the (110) YAg2In surface in Fm-3m, no. 225 (7.3 Å film) was studied in r2SCAN meta-GGA, where its mean nearest-neighbor separation equals 2.964 Å, its z_max − z_min of the slab's atomic positions equals 5.019 Å and its minimum interatomic distance equals 2.946 Å.
Within r2SCAN+D3(BJ), a 2D slab of Hf3ZrS4Te4 in Pm, no. 6 (1 layer) is found to have a mean nearest-neighbor separation of 2.645 Å, a thickness t measured between outermost atomic centres of 4.009 Å, a unit-cell parameter a of 3.770 Å and a unit cell dimension b of 13.13 Å.
the (100) Fe3Al2 surface in Fdd2, no. 43 (6.4 Å film) was studied in DFT (PBEsol) (remark: doubtful: the cells may differ in a second way, such as a distortion that only some of them made, so their differences needn't come from the stated change), where its mean nearest-neighbor separation equals 2.398 Å, its z_max − z_min of the slab's atomic positions equals 4.749 Å and its minimum interatomic distance equals 2.338 Å.
the (010) Mg3S2Se surface in Cc, no. 9 (6.1 Å film) was studied in HSE06 hybrid DFT, where its mean nearest-neighbor separation equals 2.407 Å, its z_max − z_min of the slab's atomic positions equals 4.474 Å and its minimum interatomic distance equals 2.360 Å.
A 2D slab of At2Br in C2, no. 5 (4 layers) was studied in r2SCAN+D3(BJ), where its mean nearest-neighbor separation equals 2.859 Å, its thickness t measured between outermost atomic centres equals 14.52 Å and its mean layer spacing equals 3.888 Å.
the (110) chalcopyrite MgSnSb2 surface (9.2 Å film) was studied in HSE06 hybrid DFT, where its mean nearest-neighbor separation equals 2.784 Å, its z_max − z_min of the slab's atomic positions equals 7.818 Å and its minimum interatomic distance equals 2.708 Å.
the (11-20) SrPdTe surface in P-6m2, no. 187 (9.2 Å film) was studied in r2SCAN meta-GGA, where its mean nearest-neighbor separation equals 2.794 Å, its z_max − z_min of the slab's atomic positions equals 7.389 Å and its minimum interatomic distance equals 2.574 Å.
Within r2SCAN meta-GGA, the (10-10) Zn2Al7 surface in P-31m, no. 162 (12.7 Å film) is found to have a mean nearest-neighbor separation of 2.742 Å, a z_max − z_min of the slab's atomic positions of 11.15 Å and a minimum interatomic distance of 2.688 Å.
The (001) surface of In2HfCl2Br4 in C2/m (17.9 Å film) was studied in HSE06 hybrid DFT, where its mean nearest-neighbor separation equals 2.715 Å, its z_max − z_min of the slab's atomic positions equals 16.14 Å and its minimum interatomic distance equals 2.391 Å.
Within r2SCAN meta-GGA, the (10-10) surface of Zr6SnBi2 in P-62m (20.0 Å film) is found to have a mean nearest-neighbor separation of 2.933 Å, a z_max − z_min of the slab's atomic positions of 18.18 Å and a minimum interatomic distance of 2.813 Å.
the (101) Y5Sn3 surface in I4/mcm, no. 140 (5.4 Å film) was studied in r2SCAN meta-GGA, where its mean nearest-neighbor separation equals 3.047 Å, its z_max − z_min of the slab's atomic positions equals 4.219 Å and its minimum interatomic distance equals 2.952 Å.
the (110) LaZrPd2 surface in P4/mmm, no. 123 (9.5 Å film) was studied in r2SCAN meta-GGA, where its mean nearest-neighbor separation equals 2.804 Å, its z_max − z_min of the slab's atomic positions equals 7.628 Å and its minimum interatomic distance equals 2.643 Å.
Within DFT (PBEsol), a (010) slab of Ti2GaGe3 (about 11 Å thick (on the ordered crystal's own axes), with Nb for the outermost Ti) is found to have a mean nearest-neighbor separation of 2.583 Å, a thickness t measured between outermost atomic centres of 9.585 Å and a substituent–host nearest-neighbor distance in the film of 2.554 Å.
the (110) Mg3Y2Sc surface in P4/mmm, no. 123 (5.2 Å film) was studied in r2SCAN meta-GGA, where its mean nearest-neighbor separation equals 3.107 Å, its z_max − z_min of the slab's atomic positions equals 3.226 Å and its minimum interatomic distance equals 3.010 Å.
The (10-10) surface of CsMgI3 in P63/mmc (14.1 Å film) was studied in HSE06 hybrid DFT, where its mean nearest-neighbor separation equals 3.128 Å, its z_max − z_min of the slab's atomic positions equals 11.86 Å and its minimum interatomic distance equals 2.880 Å.
the (110) Y2TeSe surface in P4mm, no. 99 (11.6 Å film) was studied in DFT (PBEsol), where its mean nearest-neighbor separation equals 2.905 Å, its z_max − z_min of the slab's atomic positions equals 9.902 Å and its minimum interatomic distance equals 2.779 Å.
Within HSE06 hybrid DFT, the (11-20) MgO surface in P6_3mc, no. 186 (8.1 Å film) is found to have a mean nearest-neighbor separation of 1.925 Å, a z_max − z_min of the slab's atomic positions of 6.423 Å and a minimum interatomic distance of 1.876 Å.
A (100) slab of CoPt2Ni (about 9 Å thick ({110} on the underlying tetragonal axes), with Ru for the outermost Pt) was studied in DFT (PBEsol), where its mean nearest-neighbor separation equals 2.537 Å, its thickness t measured between outermost atomic centres equals 7.484 Å and its substituent–host nearest-neighbor distance in the film equals 2.551 Å.
the (100) Ir2CoZn surface in I-4m2, no. 119 (5.5 Å film) was studied in r2SCAN meta-GGA, where its mean nearest-neighbor separation equals 2.598 Å, its z_max − z_min of the slab's atomic positions equals 3.945 Å and its minimum interatomic distance equals 2.570 Å.
the (100) RbSr2BiO5 surface in Immm, no. 71 (6.3 Å film) was studied in HSE06 hybrid DFT, where its mean nearest-neighbor separation equals 2.259 Å, its z_max − z_min of the slab's atomic positions equals 4.182 Å and its minimum interatomic distance equals 2.060 Å.
the (10-10) Cd6S2Se3Te surface in P31m, no. 157 (12.9 Å film) was studied in HSE06 hybrid DFT, where its mean nearest-neighbor separation equals 2.567 Å, its z_max − z_min of the slab's atomic positions equals 11.35 Å and its minimum interatomic distance equals 2.451 Å.
Within r2SCAN meta-GGA, the (0001) Pd2Sn3 surface in P6_3/mmc, no. 194 (6.5 Å film) is found to have a mean nearest-neighbor separation of 2.699 Å.
Within rVV10, a 2D slab of AsP in C2/m, no. 12 (2 layers) is found to have a mean nearest-neighbor separation of 2.339 Å, a thickness t measured between outermost atomic centres of 6.091 Å and a mean layer spacing of 4.632 Å.
A (100) slab of Rh5Ge3 (about 14 Å thick, with Au for the outermost Rh) was studied in DFT (PBEsol), where its mean nearest-neighbor separation equals 2.452 Å, its thickness t measured between outermost atomic centres equals 12.54 Å and its substituent–host nearest-neighbor distance in the film equals 2.519 Å.